Computed values

| Compound | Symmetry | Theory | Remark | Result |
|---|---|---|---|---|
| Fr2Li2GeO4 | P-1 | r²SCAN | - | electron mass (at 23° from [110]) 0.32 m_e; electron mass (at 17° from c) 0.34 m_e; electron mass (at 9° from [1−10]) 0.39 m_e |
| C15H16N4O2 | P-1 | r2SCAN+rVV10 | - | electrons per atom (filled shells, C 2p) 2.8; band centre from the valence band top (filled shells, C 2p) -4.97 eV; electrons per atom (filled shells, H 1s) 0.6; band centre from the valence band top (filled shells, H 1s) -6.12 eV; electrons per atom (filled shells, O 2p) 5.0; band centre from the valence band top (filled shells, O 2p) -3.70 eV |
| PbV6O11 | Cc | HSE | - | theoretical least direct gap 1.70 eV; theoretical band gap with spin-orbit coupling 1.64 eV |
| Zr3Pd2In3 | P-62m | r²SCAN | - | states at the Fermi level 0.70 per eV per atom |
| Cr1 O12 Rb2 U3 | R-3m | r2SCAN+U | - | electron density of states mass 9.2 m_e; effective density of conduction states at 300 K 7e+20 per cm³; distance to the next conduction band of its spin 1.33 eV; distance to the conduction bottom of the other spin 1.36 eV; hole mass 2.8 m_e; hole density of states mass 3.0 m_e |
| Bi1 La1 Rb2 Te4 | P2/m | r2SCAN shifted to the HSE06 gap with spin–orbit coupling | - | refractive index at 589 nm (at 8° from c) 3.24; refractive index at 589 nm (nearly perpendicular to the bc plane) 4.01; refractive index at 589 nm (along b) 4.32 |
| Cl2 Mn3 O8 Sr4 | I4/mmm | r2SCAN+U | - | electron effective mass 0.44 m_e |
| Co4 Ga1 V3 | P4/mmm | r²SCAN | - | states at the Fermi level 0.46 per eV per atom |
| Hf2RhIn | P4/mmm | r²SCAN | - | permittivity at 633 nm (ε1) 4.0; permittivity at 633 nm (ε2) 21 |
| Fr1 O2 Tb1 | P63/mmc | r2SCAN shifted to the HSE06 gap | 4f levels left out | onset of direct absorption at 1 per μm 4.28 eV; theoretical onset above band gap 0.33 eV; onset of direct absorption at 10 per μm 5.33 eV; direct absorption at 589 nm 0.00 per μm; efficiency of an ideal solar cell 0.5 μm thick by direct absorption 0.0 % |
| Sc6Fe2Ga | Immm | r²SCAN | - | nearest neighbours (Fe–Fe) 2.17 Å; nearest neighbours (Sc–Fe) 2.62 Å; nearest neighbours (Sc–Ga) 2.85 Å |
| Ag1 Ga2 Mg1 Sr1 | Imm2 | r²SCAN | - | absorption of a small sphere in water (400 to 700 nm) 16 μm²/μm³; absorption of a small sphere in water (700 to 1350 nm) 6.8 μm²/μm³ |
| O11 Sr1 V6 | P21/m | r2SCAN+U | - | mean Bader basin volume (Sr) 16.2 Å³; mean Bader basin volume (V) 7.6 Å³; mean Bader basin volume (O) 11.8 Å³ |
| B2 Co13 Y3 | P6/mmm | r²SCAN | - | volume 12.8 Å³/atom |
| Ag5 Ba1 S4 | P-1 | r2SCAN+rVV10 | - | elastic constant (C11) 42.7 GPa; elastic constant (C12) 32.4 GPa; elastic constant (C13) 24.8 GPa; elastic constant (C22) 56.6 GPa; elastic constant (C23) 28.5 GPa; elastic constant (C33) 54.0 GPa |
| CuCmS2 | P21/c | r²SCAN | - | theoretical band gap 1.52 eV |